First-principles data

1. the gas-phase oxidative addition Ru(chd)(CO)2 + CH4 → RuH(CH3)(chd)(CO)2, chd: 1,3-cyclohexadiene: ωB97M-V//ωB97X-D3(BJ) (remark: this method missed its lab check on transition metals' reaction enthalpies; a species has a lower, rearranged form) ΔH of reaction at 298 K 39.4 kJ/mol, ΔG of reaction at 100 °C and 1 bar 92.8 kJ/mol, ΔG of reaction at 200 °C and 1 bar 107.1 kJ/mol, ΔG of reaction at 300 °C and 1 bar 121.2 kJ/mol, ΔG of reaction at 400 °C and 1 bar 135.0 kJ/mol